Simulation summary

r2SCAN meta-GGA gives a (010) film of Ca2AlSi (about 11 Å thick (on the ordered crystal's own axes), with Li for the outermost Ca) a work function of 3.89 eV. r2SCAN+SOC gives a (101) slab of AlW in P4/nmm (11.3 Å slab) a work function of 3.95 eV. r2SCAN+SOC gives a (010) slab of AuPd₂Ca₃ in Cmmm (14.8 Å slab) a work function of 2.76 eV. HSE06 hybrid DFT gives a (112̄0) slab of Cu₂AgCo in R3m (5.2 Å slab) a work function of 4.07 eV.